Crystal  System  Functional  Remark  Stable charge state q for EF = EV (Si) [e]  Thermodynamically stable charge state for EF at the Si CBM [e]
interstitial H near the interface of SiO2 on Si(110)  0.2 Å into the Si from interface 1, bonded to 1 Si at charge +1, bonded to 1 Si at charge -1  HISS  one site in one model; shallow levels aren't counted; its depth differs with its charge  1  -1
interstitial H near the Al2O3/Si(001) interface  0.2 Å into the Si from interface 2, the lower (001) face of Si against Al2O3, bonded to 1 O at charge +1, bonded to 1 Si at charge -1  r²SCAN  one site in one model; shallow levels aren't counted; its depth differs with its charge  1  -1
Si_2O≡Si• defect near the interface of the Al-doped HfO2/SiO2/Si(001) stack  in the silicon, 0.6 Å away from interface 1 with SiO2, top (001) face  HSE  one site in one model; shallow levels aren't counted  1  0.00
an N vacancy near the interface of Si3N4 on Si(111)  2.2 Å into the amorphous Si3N4 from interface 2, at a site bonded to 3 Si  HSE  one site in one model; shallow levels aren't counted  1  -1